Computed values

* wolframite-type magnesium tungstate, P atom occupying an O lattice site (next to 1 W), 1/16 substitution: HLE17 total spin magnetic moment of the cell 0.997 Bohr magnetons, largest atomic spin magnetic moment 0.801 Bohr magnetons
* Mo2SSe2Te in #156, Bi atom occupying a Te lattice site, 1/4 substitution: rev-vdW-DF2 (remark: doubtful: the moment doesn't fit the electron count, so bands are partly filled on this k-mesh) total spin magnetic moment of the cell 0.747 Bohr magnetons, largest atomic spin magnetic moment 0.109 Bohr magnetons
* Hf2GeSiO8 in #5, neutral Hf vacancy (site 1 of 2), 24 atoms per supercell: MS2 total spin magnetic moment of the cell 4 Bohr magnetons, largest atomic spin magnetic moment 0.624 Bohr magnetons
* ScVO3 in Pnma, neutral F interstitial, 40-atom cell: PBEsol total spin magnetic moment of the cell 15 Bohr magnetons, largest atomic spin magnetic moment 1.514 Bohr magnetons
* L12 Fe3Pt in Pm-3m, Li substituting for Fe, 1 in 24: r2SCAN total spin magnetic moment of the cell 71.69 Bohr magnetons, largest atomic spin magnetic moment 3.195 Bohr magnetons
* LiSr3TaO6 in R-3c, neutral Li-on-Ta antisite, 44-atom cell: r2SCAN total spin magnetic moment of the cell 4 Bohr magnetons, largest atomic spin magnetic moment 0.600 Bohr magnetons
* tavorite-type LiFeSO4F, neutral Fe vacancy (site 1 of 2), 32 atoms per supercell: WC (remark: doubtful: the moment doesn't fit the electron count, so bands are partly filled on this k-mesh) total spin magnetic moment of the cell 4.911 Bohr magnetons, largest atomic spin magnetic moment 3.935 Bohr magnetons
* V3GaO8 in Cm, Ti substituting for V (site 1 of 3), 16.7% Ti: LDA total spin magnetic moment of the cell 2.98 Bohr magnetons, largest atomic spin magnetic moment 0.879 Bohr magnetons
* La3YO6 in #187, neutral O vacancy, 30 atoms per supercell: PBEsol (remark: doubtful: the moment doesn't fit the electron count, so bands are partly filled on this k-mesh) total spin magnetic moment of the cell 0.936 Bohr magnetons, largest atomic spin magnetic moment 0.043 Bohr magnetons
* BaB2VO6 in #148, Be atom occupying a B lattice site, 1/8 substitution: r2SCAN total spin magnetic moment of the cell 3 Bohr magnetons, largest atomic spin magnetic moment 0.810 Bohr magnetons
* BaSrTiS4 in P21/m, Bi substituting for Sr, 1 in 4: r2SCAN total spin magnetic moment of the cell 0.996 Bohr magnetons, largest atomic spin magnetic moment 0.405 Bohr magnetons
* Cu2HfBr6 in #148, neutral Hf vacancy, 36 atoms per supercell: rev-vdW-DF2 total spin magnetic moment of the cell 4 Bohr magnetons, largest atomic spin magnetic moment 0.308 Bohr magnetons
* V2CdBr6, Ti atom occupying a vanadium lattice site in a sheet, 1/10 substitution: vdW-DF-cx total spin magnetic moment of the cell 29 Bohr magnetons, largest atomic spin magnetic moment 2.798 Bohr magnetons
* plutonium(III) oxysulfide in #164, neutral S vacancy, 30 atoms per supercell: r2SCAN total spin magnetic moment of the cell 62 Bohr magnetons, largest atomic spin magnetic moment 5.062 Bohr magnetons
* nickel orthosilicate in #227, B atom occupying a Ni lattice site, 1/8 substitution: PBEsol total spin magnetic moment of the cell 13 Bohr magnetons, largest atomic spin magnetic moment 1.564 Bohr magnetons
* MgO in Ibam, As substituting for O (site 2 of 3), 1 in 24: AK13 total spin magnetic moment of the cell 1 Bohr magnetons, largest atomic spin magnetic moment 0.382 Bohr magnetons
* Ba2LaTaO6 in R-3, Ce substituting for Ba, 25% Ce: TASK total spin magnetic moment of the cell 2.006 Bohr magnetons, largest atomic spin magnetic moment 1.236 Bohr magnetons
* HfSeH2 in R3m, neutral H vacancy (site 2 of 2), 32-atom cell: r²SCAN+D3(BJ) (remark: doubtful: the moment doesn't fit the electron count, so bands are partly filled on this k-mesh) total spin magnetic moment of the cell 0.778 Bohr magnetons, largest atomic spin magnetic moment 0.055 Bohr magnetons
* Y2ZrO5 in C2/c, neutral Y vacancy, 32-atom cell: WC total spin magnetic moment of the cell 3 Bohr magnetons, largest atomic spin magnetic moment 0.800 Bohr magnetons
* iron indium selenide in #82, Cu atom occupying a Fe lattice site, 1/5 substitution: sX-LDA total spin magnetic moment of the cell 17 Bohr magnetons, largest atomic spin magnetic moment 3.951 Bohr magnetons
* Ga6AlPAs6 in R3m, neutral Cu interstitial, 42-atom cell: PBEsol (remark: doubtful) total spin magnetic moment of the cell 0.038 Bohr magnetons, largest atomic spin magnetic moment 0.005 Bohr magnetons
* Ca2NH in R-3m, neutral Ca vacancy, 28-atom cell: PBEsol+SOC total spin magnetic moment of the cell 2 Bohr magnetons, largest atomic spin magnetic moment 0.356 Bohr magnetons, magnitude of the largest atomic orbital magnetic moment 0.001 Bohr magnetons
* CsNa2H3 in #71, neutral H vacancy (4-fold site), 30 atoms per supercell: r²SCAN+D4 total spin magnetic moment of the cell 1 Bohr magnetons, largest atomic spin magnetic moment 0.018 Bohr magnetons
* Ga5Al3P5As3 in Pm, neutral Ga-on-As antisite (site 1 of 3), 32-atom cell: r²SCAN+D3(BJ)-ATM (remark: doubtful: the moment doesn't fit the electron count, so bands are partly filled on this k-mesh) total spin magnetic moment of the cell 0.505 Bohr magnetons, largest atomic spin magnetic moment 0.067 Bohr magnetons
* Y3Sc4InN8 in #115, neutral Sc vacancy (site 1 of 3), 32 atoms per supercell: r²SCAN+D3(BJ) (remark: doubtful: the moment doesn't fit the electron count, so bands are partly filled on this k-mesh) total spin magnetic moment of the cell 2.744 Bohr magnetons, largest atomic spin magnetic moment 0.328 Bohr magnetons
* Ta2VO6 in P42/mnm, Mn substituting for V, 1 in 4: r2SCAN (remark: not the ground state) total spin magnetic moment of the cell 14 Bohr magnetons, largest atomic spin magnetic moment 4.305 Bohr magnetons
* wurtzite-derived magnesium germanium nitride, Co atom occupying a Ge lattice site, 1/8 substitution: LDA total spin magnetic moment of the cell 5 Bohr magnetons, largest atomic spin magnetic moment 2.837 Bohr magnetons
* SbAsO3, neutral Sb vacancy in a sheet, 30 atoms per supercell: r2SCAN total spin magnetic moment of the cell 1 Bohr magnetons, largest atomic spin magnetic moment 0.232 Bohr magnetons
* molybdite (molybdenum(VI) oxide), Ge atom occupying a Mo lattice site, 25% Ge substitution: MS1 total spin magnetic moment of the cell 2 Bohr magnetons, largest atomic spin magnetic moment 0.840 Bohr magnetons
* monocalcium aluminate in #11, Re atom occupying an Al lattice site (site 1 of 2), 1/8 substitution: LDA total spin magnetic moment of the cell 2 Bohr magnetons, largest atomic spin magnetic moment 1.430 Bohr magnetons
* Ba3MoO6 in R-3, F substituting for O (site 1 of 2), 1 in 24: r²SCAN+D3(BJ)-ATM total spin magnetic moment of the cell 1 Bohr magnetons, largest atomic spin magnetic moment 0.461 Bohr magnetons
* wurtzite InAs in P63mc, Cr substituting for In, 1 in 18: HISS total spin magnetic moment of the cell 3 Bohr magnetons, largest atomic spin magnetic moment 3.461 Bohr magnetons